Compound; Space group; Method; Volume [Å³/atom]
ZrTaC2; R-3m, #166; PBEsol; 11.8